{"compound": "Ca₃Co₂Ge₃", "space_group": "No. 63", "method": "DFT-PBE", "magnetization M [μ_B/atom]": 0.00}
{"compound": "Pb8SnSiGe2", "space_group": "I4/mmm", "method": "DFT (LDA)", "heat of formation [eV per atom]": 0.18}